According to PBEsol, TiAgCuAl in No. 216 has a lowest optical phonon at the zone centre (negative if imaginary) of 123.2 cm⁻¹.

According to PET-OMat-S (machine-learned potential), Ag8Al2P in No. 12 has a lowest optical phonon at the zone centre (negative if imaginary) of 34.60 cm⁻¹.

At the SevenNet-0 (machine-learned potential) level, Pd2CuSn in No. 225 shows a lowest optical phonon at the zone centre (negative if imaginary) of 77.02 cm⁻¹.

According to PBEsol, Pb2GeO4 in No. 139 has a lowest optical phonon at the zone centre (negative if imaginary) of -68.77 cm⁻¹, a mean electronic relative permittivity of 7.134, an onset of strong absorption (10 per μm) of 2.712 eV, a reflectance at 589 nm of 26.06 %, a refractive index at 589 nm of 3.086 and an extinction coefficient at 589 nm of 0.001.